Computed values

At the PBEsol on HSE06 geometries level, interstitial Ta in sapphire (Al2O3) (charge -1, spin 1, about C1 symmetry, nucleus: Al with 3 O at 1.78 to 1.90 Å, 2.61 Å from the atom with the most spin) (remark: this charge is never the stable one; the ground state is unsure; the isotropic part lacks core polarization) shows an isotropic ²⁷Al hyperfine coupling a of 58.2 MHz and an axial ²⁷Al hyperfine coupling b (A∥ = a + 2b) of 5.96 MHz.
According to r2SCAN on HSE06 geometries, a complex of a substitutional Ti impurity at the Al site and interstitial H in w-AlN (charge -1, spin 1/2, about Cs symmetry, nucleus: Al with 4 N at 1.86 to 1.90 Å, 3.13 Å from the atom with the most spin) (remark: the isotropic part lacks core polarization) has an isotropic ²⁷Al hyperfine coupling a of 20.3 MHz and an axial ²⁷Al hyperfine coupling b (A∥ = a + 2b) of 0.67 MHz.